First-principles data

With r²SCAN, we obtain for Zr at the Al Σ3 (112)[1$\bar{1}$0] symmetric tilt GB (fcc) (one solute atom per 0.78 nm²) (remark: this method missed its lab check; may depend on the cell's size) an E$_{seg}$ at the most favorable segregation site, relative to a substitutional site in bulk Al (negative if bound) of -0.60 eV.